{"formula": "F5 H3 Sr4", "sg": "P-43m, cubic", "xc": "r2SCAN meta-GGA", "heat of formation [eV atom⁻¹]": -2.90}
{"formula": "Ca1 P3", "sg": "C2/m, monoclinic", "case": "on the lattice of BaP3", "xc": "HSE06 hybrid DFT", "average nearest-neighbor distance [Å]": 2.451, "mean Ca-site bond distance (CN = 10) [Å]": 3.401}
{"formula": "Al1 As3 Ga2", "sg": "I-4m2, tetragonal", "case": "+2% biaxial strain in the (001) plane", "xc": "r2SCAN meta-GGA", "lowest optical phonon frequency at Γ (imaginary shown as negative) [cm-1]": 83.77, "orientation-averaged phonon thermal conductivity at 300 K [W/mK]": 33.08, "phonon thermal conductivity κph in the plane normal to c at 300 K [W/mK]": 36.89, "average lattice thermal conductivity of the isotopically pure crystal at 300 K [W/mK]": 33.72}
{"formula": "Rh3PdGa2", "sg": "P-3m1", "xc": "HSE06 hybrid DFT", "heat of formation [eV atom⁻¹]": -0.64}
{"formula": "Bi2 O5 Ti1", "sg": "Cmc2₁, orthorhombic", "xc": "PET-OMat-S (machine-learned potential)", "lowest optical phonon frequency at Γ (imaginary shown as negative) [cm-1]": 59.16}
{"formula": "Cu2 Hg1 S1 Se1 Si1 Te2", "sg": "Cm, monoclinic", "case": "+3.6% shear strain between [001] and [010]", "xc": "r2SCAN meta-GGA", "remark": "without LO-TO splitting", "highest-frequency Γ mode without LO–TO splitting [cm-1]": 469}
{"formula": "Mg3 Se1 Sn1 Te3", "sg": "Pmm2, orthorhombic", "xc": "r2SCAN meta-GGA", "lowest optical phonon frequency at Γ (imaginary shown as negative) [cm-1]": 17.23, "average electronic part of the relative permittivity": 6.092, "orientationally averaged refractive index in the long-wavelength limit": 2.468}
{"formula": "Ge2 Mo1 Si2 Ti1", "sg": "Amm2, orthorhombic", "case": "-2% uniaxial strain along [001]", "xc": "DFT (PBEsol)", "density of states within about 0.2 eV of the Fermi energy [states/eV per atom]": 0.416, "E_strain [meV per atom]": 6.068, "stress along the uniaxial loading direction (positive for tension) [GPa]": -6.814}